First-principles data

Sc₃Te₄ in R3m | r2SCAN+rVV10 | real part of the dielectric function at 633 nm 11 | imaginary permittivity ε″ at 633 nm 7.0
Ba₂Pt₃AuGe₄ in P4̄m2 | r2SCAN | product of resistivity and electron mean free path along the least favourable axis 39.2 ×10⁻¹⁶ Ω m²